Computed values

Within r2SCAN meta-GGA, Ce3Ni6Si2 (Im-3m) is found to have a largest atom-resolved magnetic moment of 0.48 μB, a volume magnetization μ_0M of 0.21 T, a magnitude of the spin polarization at the Fermi level of 91 % and an energetic preference for ferromagnetism over the lowest-lying alternative ordering of 19 meV per magnetic atom. Within r2SCAN meta-GGA, a neutral Sc vacancy in Sc4Ge3 (I-43d) is found to have a change in total cell magnetization due to one vacancy of 0.00 μB. Within r2SCAN meta-GGA, a neutral missing nitrogen atom (V_N) in scandium aluminum nitride Sc3AlN2 (P63/mmc) (N-rich) is found to have a formation energy E_f of 4.90 eV. Within r2SCAN meta-GGA, the sodium gadolinium molybdenum oxide Na5GdMo4O16 (I41/a) is found to have a shear modulus G of 23 GPa and a Young's modulus of 62 GPa.